Simulation summary

Formula & Space group & Case & Method & Remark & Result \\
\hline
zinc-blende Si$_{0.5}$Ge$_{0.5}$ & - & substitutional Tc impurity at the Si site (TcSi), ordered compound, not a random alloy, M$_{tot}$(q = +1) = 2 μB, M$_{tot}$(q = 0) = 1 μB & DFT-HSE06 & such values missed their lab check & emission width at 0 K (electron capture at charge +1) 0.10 eV \\
bulk solid phase of SrF$_2$ & Fm-3m & etch reaction SrF2(s) + Hacac(g) → SrF(acac)(g) + HF(g) & ωB97M-V//r2SCAN+rVV10 & only r2SCAN+rVV10 has a lab check's verdict & overall reaction energy per atom removed 4.05 eV \\
rutile NbO$_2$ & #136 & cell and coordinates from the r²SCAN meta-GGA & r2SCAN + Boltzmann transport with a constant mean free path & this method missed its lab check; the lattice has imaginary phonons at 295 K in one or more functionals; so anisotropic that a polycrystal's value can lie far from the mean & apparent carrier density from the size of the mean Hall coefficient at 295 K 4.02 ×10²² cm⁻³; Hall mobility at 295 K per nm of mean free path 1.36 cm²/(V s) \\
Si & Fd-3m & cleavage through a sheet of S on Si sites in the (111) plane, 1.95 S per nm² or 1 per 4 primitive cells of the plane, neutral cell, cut between atomic planes 2.36 Å apart & HSE06 on r2SCAN geometries & not checked against measurements; may depend on the slab's thickness; less certain, as the guest may lift the face's reconstruction & change in the relaxed work of separation per S atom (its segregation energy from the crystal to the new surface, negative if it embrittles) -2.01 eV; relative change in the relaxed work of separation (from the pure crystal's) -20.6 %; relaxed work of separation (both faces together) 2.43 J/m² \\
surface reaction Ir(CH$_3$)F$_5$_ads → IrF$_5$_ads + CH$_3$_ads at the Al/Ir-terminated (110) surface of IrAl & - & - & harmonic transition-state theory on optB88-vdW//rev-vdW-DF2 & the same calculation in rev-vdW-DF2 missed its lab check on barriers; only an estimate, as no saddle converged & log10 of the forward rate constant in s⁻¹ (200 °C) 1.4; log10 of the forward rate constant in s⁻¹ (300 °C) 3.4; log10 of the forward rate constant in s⁻¹ (400 °C) 4.8; log10 of the backward rate constant in s⁻¹ (300 °C, per site at unit coverages) -7.6 \\
clean monoclinic HfO$_2$($\bar{1}$11) surface & - & F atom (in F5W; bonded to W; F-W 1.86 Å; one of 2 alike) of reacted WF6 (split into F5W (on Hf and O) and F (on Hf)), 0.76 nm⁻² coverage & HSE06 ΔSCF on r2SCAN+rVV10 geometries & its lab check passed, but had no case like this; other products may be lower & core-level F 1s binding energy (from the vacuum level of the adsorbate-free surface, calibrated to one measured line) 689.63 eV \\
α-Al2O3 & R-3c & C on Al's site, neutral, 1 unpaired electron, C relaxed off the site, 1e20 defects/cm³, 300 K, relaxation-time approximation & HSE06 (partly with r2SCAN force constants) + T-matrix and Boltzmann transport & the same calculation in r2SCAN missed its lab check; leaves out scattering by the defect's spin or reorientation & phonon frequency (below which 50% of the heat is carried) 4.2 THz; phonon mean free path (below which 50% of the heat is carried) 62 nm \\
amorphous InGaZnO$_4$ & - & H atom (neighbours In at 1.94 Å (which has 5 O), In at 2.23 Å (5 O); nearest O at 2.65 and 2.76 Å) at an O vacancy holding two H (charge +2; as one H on metal and a hydroxyl; the missing O was bonded to 3 In and 1 Ga; nearest metals In at 2.1 Å, In at 2.2 Å, Ga at 2.3 Å, In at 2.4 Å and Ga at 3.4 Å) & LAK on r2SCAN geometries & such values missed their lab check, which had only other elements; a learned potential made the glass & quadrupole coupling C_Q of ²H 0.026 MHz; field-gradient asymmetry η 0.53 \\
rutile TiO$_2$ with 1 Mg_Ti and 1 V_O per 8-f.u. cell & - & pseudomorphic (101) film on RuO$_2$, lowest-energy arrangement identified, space group P1, parent rutile axes, single-domain constant-strain response at 0 K & r2SCAN+rVV10 with PBEsol's Born charges and ε∞ & this method missed its lab check; for one orientation of the dopants; undoped rutile TiO2 comes out much too soft & lowest principal static permittivity 56.3; middle principal static permittivity 64.2; highest principal static permittivity 84.5 \\
an O vacancy with added NH near the interface of amorphous Al2O3 on amorphous InGaZnO4 & - & 5.1 Å into the amorphous Al2O3 from interface 1 & HISS & one site in one model; shallow levels aren't counted & stable charge with the Fermi level at the VBM of amorphous InGaZnO4 2 e; stable charge with the Fermi level at the CBM of amorphous InGaZnO4 0.00 e \\
nanosheet of WS$_2$ with 5 layers arranged as AbA BcB AbA CaC AcA & - & atomic planes listed from the bottom, A/B/C for anions and a/b/c for cations & r2SCAN+rVV10 & - & spacing between the facing atomic planes of layers 1 and 2 (from the bottom) 3.128 Å; spacing between the facing atomic planes of layers 2 and 3 (from the bottom) 3.118 Å; spacing between the facing atomic planes of layers 3 and 4 (from the bottom) 3.119 Å; spacing between the facing atomic planes of layers 4 and 5 (from the bottom) 3.136 Å \\
Mo(110) (clean surface) & - & surface Mo atom (bonded to 10 Mo, and to N of the adsorbate; 0.1 Å above the adsorbate-free surface's top heavy atom) beside intact adsorbed BuNH2, 0.89 nm⁻² coverage & RPBE ΔSCF on r2SCAN+rVV10 geometries & its lab check passed, but had no case like this & core-level Mo 3d5/2 binding energy (from the Fermi level, calibrated to one measured line) 227.81 eV; core-level Mo 3d5/2 binding-energy shift (relative to the substrate's own line) -0.09 eV \\
NiSi & #62 & nitrogen atoms inserted at random interstitial positions, 3.1 for every 100 atomic sites of the perfect crystal & DFT-PBEsol & a cell changed shape, which a film might not allow & density of states at the Fermi level 0.29 states/(eV atom) \\
gas-phase reaction ZrCp2Cl2 + H2O → ZrCp2Cl(OH) + HCl & - & - & ωB97M(2)//PBE0-D3(BJ) & not checked against measurements & reaction enthalpy at 298 K 50.5 kJ/mol \\
In & #139 & slip on (001) with slip vector [010] & LDA on r2SCAN geometries & not checked against measurements & unstable stacking fault energy (relaxed only along the normal) 44.5 mJ/m² \\
Zr4Al3 & P6/mmm & r2SCAN structure & r2SCAN + SOC & - & mean Fermi velocity 5.42 ×10⁵ m/s \\